DFT results

| Compound | System | Method | Remark | E_k(projectile) at t = 0.3 fs [eV] | E_k(projectile) at t = 2.3 fs [eV] | E_k(projectile) at t = 4.4 fs [eV] | E_k(projectile) at t = 6.6 fs [eV] | E_k(projectile) at t = 9.5 fs [eV] | E_k(projectile) at t = 12.3 fs [eV] |
|---|---|---|---|---|---|---|---|---|---|
| restructured variant of non-crystalline Si3N4 carrying both NH and F | one impact of a neutral 5 eV H atom, normal incidence at 0 K, aimed 0.1 Å off the highest Si, the path missing an F 0.6 Å above the top by 0.69 Å and an Si 0.8 Å below the top by 0.10 Å, z measured downward from the host's highest atom, negative above it | r²SCAN molecular dynamics | the total energy wasn't well conserved; one trajectory, not a mean; a learned potential made the glass | 5.01 | 4.97 | 4.65 | 3.29 | 2.14 | 3.48 |